Computed values

With MS0, we obtain for rhombohedral magnesium indium aluminum oxide MgInAlO4 [R3m, No. 160] (uniaxially strained by +3% along [0001], zero transverse strain) an energy relative to the unstrained structure of 8.124 meV/atom and an axial stress under uniaxial loading (tensile positive) of 7.943 GPa.